First-principles data

Cs12BiSb3 (Pm-3m) by PET-OMAD-S+D3(BJ) (machine-learned potential) (remark: doubtful: the cell and its end members may not have kept one structure) -> energy of mixing from Cs3Sb and Cs3Bi in the Fm-3m structure 0.602 meV/atom